Computed values

Crystal  Space group  System  Functional  Remark  Result
Hg2 S7 Zn5  R3m  -  r²SCAN  -  V/N 21.3 Å³/atom
CsCl-type MnRh  -  -  r²SCAN  -  calculated bandgap energy 0.00 eV
ordered Hf0.5Ti0.5Br3  P-31m  +3% isotropic strain within the (11-20) plane  rev-vdW-DF2  -  near-Fermi-level density of states (DOS, window half-width ≈ 0.2 eV) 0.771 states/eV per atom; DOS spin polarization near E_F 83.19 %; avg. in-plane stress (+ = tension) 1.289 GPa
V2W7  P-3m1  -  GGA-PBEsol  -  formation enthalpy -0.08 eV atom⁻¹
SrEu4Mg  P4/mmm  on the lattice of SrCa4Mg  r²SCAN  -  net magnetic moment μ 5.24 μB per atom
As1 C2 In1 Ta4  P-6m2  -  GGA-PBEsol  -  min. optical phonon freq. at Γ (imag. as negative) 71.44 cm⁻¹
C1 La1 N2 O2 Y1  P3m1  -  SevenNet-0 (machine-learned potential)  -  arithmetic mean of the Voigt and Reuss shear moduli 25.10 GPa; modulus of elasticity (Hill average) 69.92 GPa; c11 147.8 GPa; c12 81.41 GPa; c13 82.41 GPa; c33 199.2 GPa
CuInSn2O6  R3  -1% uniaxial strain along [11-20]  r²SCAN  -  energy difference ΔE with respect to the unstrained lattice 0.783 meV/atom; σ (uniaxial, tension positive) -1.908 GPa
C2 P13  R-3m  -  HISS  -  calculated bandgap energy 0.00 eV
Mn3 Nb2 Ti1  P4/mmm  +3.6% [001] uniaxial strain  GGA-PBEsol  -  maximum atom-resolved spin moment 0.002 μB; energy difference ΔE with respect to the unstrained lattice 17.59 meV/atom; σ (uniaxial, tension positive) 11.80 GPa
Al2 C1 Sn1  R-3m  -  MACE-MPA-0 (machine-learned potential)  -  formation enthalpy 0.00 eV atom⁻¹
Ge2 O4 Sn1  Pmc2_1  -  MS2  -  calculated bandgap energy 1.60 eV
ordered Mg0.5Cd0.5Se0.5Te0.5  R3m  +1% isotropic strain within the (10-10) plane  HSE  -  calculated bandgap energy 1.70 eV
Nb3 Te2  I4/mmm  +1.5% [110] uniaxial strain  r2SCAN+D3(BJ)  -  mean ε_trans -0.348 %
ordered Zn4Al0.5Ga0.5  C2/m  -1.5% isotropic strain within the (001) plane  r²SCAN  -  near-Fermi-level density of states (DOS, window half-width ≈ 0.2 eV) 0.285 states/eV per atom; avg. in-plane stress (+ = tension) -1.278 GPa
Pt1 Sn1 Ti1  P6_3/mmc  -  WC  doubtful: it includes the strain energy of another functional's geometry  formation enthalpy -0.62 eV atom⁻¹
CmS2  P2_1/m  +1.6% [001] uniaxial strain  LDA  -  maximum atom-resolved spin moment 6.616 μB
C10H8Cl2AgI2N2  P-1  -3.6% isotropic strain within the (001) plane  HSE06+D3(BJ)  -  calculated bandgap energy 0.00 eV
Ruddlesden-Popper Sr2TiO4  I4/mmm  +0.5% isotropic strain within the (001) plane  vdW-DF-cx  doubtful: the differences between the cells may be largely numerical noise or rounding  m_e* 0.60 m₀
Mg2C  Fm-3m  -2.25% biaxial strain in the (001) plane  PET-MAD-S 1.6 (machine-learned potential)  -  energy difference ΔE with respect to the unstrained lattice 12.15 meV/atom; avg. in-plane stress (+ = tension) -6.749 GPa
In3 Pd2 Pt1 Ti3  P-62m  uniaxially strained by +3.6% along [0001], zero transverse strain  HISS  -  near-Fermi-level density of states (DOS, window half-width ≈ 0.2 eV) 0.267 states/eV per atom; DOS spin polarization near E_F -72.22 %; maximum atom-resolved spin moment 1.093 μB
Co1 Ge1 Si1  Pnma  +1% [010] uniaxial strain  r²SCAN  -  near-Fermi-level density of states (DOS, window half-width ≈ 0.4 eV) 0.574 states/eV per atom; energy difference ΔE with respect to the unstrained lattice 0.803 meV/atom; σ (uniaxial, tension positive) 1.828 GPa
Ca1 P2 Sr1 Zn1  Cmc2_1  -  PBEsol0  -  calculated minimum vertical band gap 2.446 eV
Bi1 Ga1 Te3  R3m  -  MS-PBEl  -  formation enthalpy 0.01 eV atom⁻¹
C8H26Al2N4  P-1  +2% isotropic strain within the (001) plane  r2SCAN+D3(BJ)  -  calculated minimum vertical band gap 4.228 eV
Rb4ZrTiP4  I222  -  DD-RSH-CAM  -  calculated minimum vertical band gap 1.562 eV
As1 Sb1 Se4  P-1  -  PET-OMAD-S+D3(BJ) (machine-learned potential)  without LO-TO splitting  maximum zone-center phonon frequency (no LO-TO splitting) 259 cm⁻¹
SrPb4Se4S  Immm  -1% biaxial strain in the (100) plane  r²SCAN  -  energy difference ΔE with respect to the unstrained lattice 1.888 meV/atom; avg. in-plane stress (+ = tension) -1.008 GPa
Ag1 In1 Te2  P3m1  biaxially strained by +1.6% in the (0001) plane, cell otherwise fixed  GGA-PBEsol  -  near-Fermi-level density of states (DOS, window half-width ≈ 0.2 eV) 0.178 states/eV per atom; Fermi velocity averaged over the Fermi surface 2.859 10⁵ m/s; energy difference ΔE with respect to the unstrained lattice 5.179 meV/atom; avg. in-plane stress (+ = tension) 1.504 GPa
Ge2 O7 Sr3  I4/mmm  -3% [110] uniaxial strain  rigid-ion Morse (force field)  -  V/N 12.2 Å³/atom
Al2 Cu4 Ni1  R-3m  +1.6% [11-20] uniaxial strain  HSE  -  near-Fermi-level density of states (DOS, window half-width ≈ 0.2 eV) 0.254 states/eV per atom
Ag1 Hf4 Pt3  Pm  -  SevenNet-0 (machine-learned potential)  without LO-TO splitting  maximum zone-center phonon frequency (no LO-TO splitting) 154 cm⁻¹